crystal	symmetry	system	method	remark	result
Co2FeO4	Imma	(001) surface, ending in half a plane of Co over 2 O, from the bulk band edges	r2SCAN+U	-	VBM depth below vacuum 4.81 eV
Ba3MnSn2O9	P-3m1	(0001) surface, ending in half a plane of Mn over BaO3	r2SCAN+U	-	surface energy γ 1.57 J m⁻²
Mn4OF6	P4_2/nmc, no. 137	(1 0 0) surface plane, Mn2OF2-terminated, with 2 F beneath, from the bulk band edges	HSE06	-	VBM depth below vacuum 5.91 eV
CaMgGe	Pnma	(100) surface, ending in Ca over Mg	r²SCAN	-	surface relaxation Δz of the outer Ca atoms (relative to the slab center, outward positive) -0.25 Å
Na2MnN4H8	P2_1/c, no. 14	(1 0 -1) surface plane, H-terminated, with H (out of NaNH), NH2 (out of NaN3H3), H, NaN2H (out of NaN3H3), NaN (out of NaNH) and Mn beneath, from the bulk band edges	r²SCAN	-	EA 1.82 eV
disilicon dinitride oxide	Cmc2_1, no. 36	silicon–nitrogen divacancy	HSE06	v_N–v_Si(-1) can rearrange into a lower defect; v_N–v_Si can rearrange into a lower defect	magnetic moment (q = -1) 0 Bohr magnetons
ZrCuKS3	Cmcm, no. 63	Al replacing Zr, in the growth that favours it most	r2SCAN with HSE06 band edges	-	formation energy with the Fermi level at midgap 0.85 eV
rubidium cadmium bromide	Pnma, no. 62	(1 0 0) surface plane, Br-terminated, with Rb beneath, from the bulk band edges	r2SCAN+rVV10	-	VBM depth below vacuum 6.92 eV
TaNb3S8	R-3m	-	r2SCAN+rVV10	-	ΔH_f -1.18 eV per atom
ThP2O6F2	P-3m1, no. 164	-	r2SCAN+rVV10	-	first-neighbor distance r(P–O) 1.51 Å; first-neighbor distance r(P–F) 1.56 Å; first-neighbor distance r(Th–O) 2.30 Å
defect chalcopyrite ZnGa2Te4	I-4	(100) surface, ending in 2 Te over ZnGa2	r2SCAN+rVV10	-	surface energy γ 0.55 J m⁻²
benitoite-type barium zirconium silicate	-	neutral vacancy on the Ba sublattice, Ba-rich	r²SCAN	-	formation energy without structural relaxation 12.27 eV; total moment difference (final − initial) 2 Bohr magnetons
Sr3NF3	Pm-3m, no. 221	(1 0 0) surface plane, Sr2NF-terminated, with SrF2 beneath, from the bulk band edges	HSE06	-	VBM depth below vacuum 2.59 eV
high-temperature clinoenstatite (magnesium metasilicate)	C2/c, no. 15	vacancy on the O sublattice, site 8f at 0.12 0.25 0.16, in the growth that favours it most	r2SCAN with HSE06 band edges	further charges may be stable	formation energy in the +2 charge state with the Fermi level at the valence band maximum -5.31 eV; formation energy in the +1 charge state with the Fermi level at the valence band maximum -1.40 eV; formation energy in the 0 charge state with the Fermi level at the valence band maximum 1.56 eV
Al3Ga2O8	C2/m, no. 12	(1 1 0) surface plane, O-terminated, with O and Ga beneath	r²SCAN	-	surface energy γ 1.63 J m⁻²
tetragonal CsPb2Cl5	I4/mcm	(001) surface, ending in half a plane of Cs over 2 Cl	r2SCAN+rVV10	-	surface energy γ 0.25 J m⁻²